[r2SCAN+rVV10 shifted to the HSE06 gap] RbTlCuCl5 (No. 15): index of refraction for b-polarized light (589 nm) = 1.40, refractive index at 589 nm in a direction 38° from the a axis = 1.70, index of refraction at 589 nm for light polarized 16° from the c-axis = 2.07
[r2SCAN+U] Ca2VWO6 (No. 14): elastic constant C44 = 91.1 GPa, elastic constant C55 = 76.9 GPa, elastic constant C66 = 102 GPa, elastic constant C15 = -0.7 GPa, elastic constant C25 = -7.1 GPa, elastic constant C35 = 12.1 GPa
[r2SCAN+rVV10 shifted to the HSE06 gap] Na2PbReCl8 (P2/m): refractive index at 589 nm in a direction 39° from the a axis = 1.92, index of refraction at 589 nm for light polarized 40° from the c-axis = 2.04, index of refraction for b-polarized light (589 nm) = 2.27
[r2SCAN] Tl2SrMgF6 (No. 12): distance between the nearest magnesium and fluorine atoms = 1.99 Å, distance between the nearest strontium and fluorine atoms = 2.38 Å, distance between the nearest thallium and fluorine atoms = 2.79 Å
[r2SCAN] Ti8CrSb2 (No. 71): calculated electronic band gap = 0.0 eV
[r2SCAN] CaLa2MgCo (No. 123): number of electrons per f.u. not assigned to any atom = 0.19
[r2SCAN] HfZrRuRh (No. 216): σ_abs/V for a small spherical nanoparticle in water at λ = 400–700 nm = 14 μm²/μm³, σ_abs/V for a small spherical nanoparticle in water at λ = 700–1350 nm = 6.8 μm²/μm³
[r2SCAN+rVV10] Ag2SnSbSe4 (No. 139): real part ε1 of the complex permittivity for 633 nm light = -5.0, imaginary part of the dielectric function at 633 nm = 19
[r2SCAN+rVV10] BiGa2Te4 (No. 87): electron effective mass = 0.69 mₑ
[r2SCAN+rVV10 shifted to the HSE06 gap] Rb2PtBrCl3 (Amm2): zero-frequency electronic refractive index = 1.74, ε∞ = 3.02, n(589 nm) = 1.77, Δn(λ → ∞) = 0.173, double refraction for 589 nm light = 0.193, Abbe no. = 31
[r2SCAN+rVV10] NH4La(C2O4)(SO4)·H2O (No. 14): number of electrons in occupied 4f states per La atom = 0.2, normalized first moment of the occupied La 4f projected density of states about the VBM = -2.36 eV, number of electrons in occupied 2p states per C atom = 1.8, normalized first moment of the occupied C 2p projected density of states about the VBM = -6.29 eV, number of electrons in occupied 3p states per S atom = 1.2, normalized first moment of the occupied S 3p projected density of states about the VBM = -5.69 eV
[GW (G0W0 from r2SCAN)] pyrite-type MgSe2 (No. 205): calculated min. direct gap = 3.45 eV, Z(VBM) = 0.78, quasiparticle residue at the bottom of the conduction band = 0.78, calculated Eg^SOC = 3.23 eV, calculated lowest direct bandgap including spin-orbit interaction = 3.43 eV
[r2SCAN] UNpSbN2 (No. 107): principal EFG component Vzz at the Sb site = -12.0 ×10²¹ V/m², Sb-site field-gradient asymmetry parameter = 0.06, modulus of the antimony nuclear quadrupole coupling e²Qq/h = 157 MHz, frequency of the uppermost Sb NQR line = 47.2 MHz, principal EFG component Vzz at the N site = -0.38 ×10²¹ V/m², N-site field-gradient asymmetry parameter = 0.22
[r2SCAN+rVV10] AuAlS2 (No. 15): E_hull = 159 meV atom⁻¹, atomization energy per atom = 4.12 eV per atom, ρ_calc = 4.75 g/cm^3, energy of formation including the spin-orbit interaction = -0.675 eV per atom
[r2SCAN+rVV10] C6H5IO (No. 14): electron effective mass = 1.20 mₑ
[r2SCAN] Hf4InGe7 (No. 119): σ_abs/V for a small spherical nanoparticle in water at λ = 400–700 nm = 10 μm²/μm³, σ_abs/V for a small spherical nanoparticle in water at λ = 700–1350 nm = 3.4 μm²/μm³